Simulation summary

Ag8Al3 [C2/m] by DFT (r2SCAN) -> theoretical density 8.60 g/cc, E_hull (compound itself excluded from the hull) 28 meV atom⁻¹, E_coh per atom 3.10 eV/atom, density of states at the Fermi level 0.27 per eV per atom
Zr4GaN2 [Cmcm], (023) surface by DFT (r2SCAN) -> surface energy σ 1.92 J/m^2